SrCu4Se4 (strontium copper selenide) (P-3m1, no. 164) was studied in r2SCAN, where its ΔH_f equals -0.54 eV atom⁻¹.
Within r²SCAN+rVV10, RbZnAs (rubidium zinc arsenide) (P4/nmm, no. 129) is found to have a ΔH_f of -0.53 eV atom⁻¹.
KH2F3 (Immm, no. 71) was studied in r2SCAN, where its ΔH_f equals -2.17 eV atom⁻¹. Experiment gives KH2F3 (phase not stated) a formation enthalpy of -296.7 kcal/mol (298 K).
Within r2SCAN, LiMgBN2 (I-4m2, no. 119) is found to have a ΔH_f of -1.08 eV atom⁻¹.
CaHf2TiN4 (calcium hafnium titanium nitride) (R-3m, no. 166) was studied in r2SCAN, where its ΔH_f equals -1.85 eV atom⁻¹.
Within r2SCAN, LiIrGa intermetallic (P63/mmc, no. 194) is found to have a ΔH_f of -0.45 eV atom⁻¹.
In2GaAlO6 (indium gallium aluminum oxide) (P-6m2, no. 187) was studied in r2SCAN, where its ΔH_f equals -2.26 eV atom⁻¹.
Within r²SCAN+rVV10, Tl2TeO3 (P21/c) is found to have a ΔH_f of -1.00 eV atom⁻¹.
Within r²SCAN+rVV10, TlGe2SbSe6 (P1, no. 1) is found to have a ΔH_f of -0.31 eV atom⁻¹.
Sc3B4S (P-6m2, no. 187) was studied in r2SCAN, where its ΔH_f equals -1.14 eV atom⁻¹.
Within r²SCAN+rVV10, PdTeS (Cc, no. 9) is found to have a ΔH_f of -0.32 eV atom⁻¹.
Within r2SCAN, orthorhombic polyethylene (CH2) is found to have a ΔH_f of -0.18 eV atom⁻¹.
Within r²SCAN+rVV10, BaCdSi (barium cadmium silicide) (Imma, no. 74) is found to have a ΔH_f of -0.45 eV atom⁻¹.
Within r²SCAN+rVV10, Tl2PoBr6 (Fm-3m, no. 225) is found to have a ΔH_f of -0.74 eV atom⁻¹.
CaCuN (calcium copper nitride) (P4/mmm, no. 123) was studied in r2SCAN, where its ΔH_f equals -0.57 eV atom⁻¹.
Within r2SCAN, Cs2KScF6 (Fm-3m) is found to have a ΔH_f of -3.60 eV atom⁻¹.
Within r2SCAN, NiZrS2 (nickel zirconium sulfide) (P3m1, no. 156) is found to have a ΔH_f of -1.38 eV atom⁻¹.
Within r2SCAN, CaAl2SiP (P3m1) is found to have a ΔH_f of -0.52 eV atom⁻¹.
Within r2SCAN, CaBiO2Cl (P21/m, no. 11) is found to have a ΔH_f of -2.24 eV atom⁻¹.
Within r2SCAN, Rb2Ge2Se5 (C2/c) is found to have a ΔH_f of -0.82 eV atom⁻¹.
Within rev-vdW-DF2, K2MgRuH6 (potassium magnesium ruthenium hydride) (Fm-3m, no. 225) is found to have a ΔH_f of -0.20 eV atom⁻¹.
BaRuC (barium ruthenium carbide) (P42/mmc, no. 131) was studied in r²SCAN+rVV10, where its ΔH_f equals 0.48 eV atom⁻¹.
CaLaP (calcium lanthanum phosphide) (R3m, no. 160) was studied in r²SCAN+rVV10, where its ΔH_f equals -1.04 eV atom⁻¹.
LiLuNi2B8 (Amm2) was studied in r2SCAN, where its ΔH_f equals -0.35 eV atom⁻¹.